First-principles data

| Compound | Symmetry | Theory | Calculated Eg [eV] |
|---|---|---|---|
| AgCu3Ge2S6 | P1 | BEEF-vdW | 0.26 |